Calculated properties

* fcc palladium: GGA-PBEsol direction-averaged Drude plasma frequency 7.088 eV, ρ × λ (directional average) 4.268 10⁻¹⁶ Ω m² [experimental value: plasma energy = 6.5 eV (crystalline, Drude range up to 0.16 eV, damping 0.16 eV, optical)]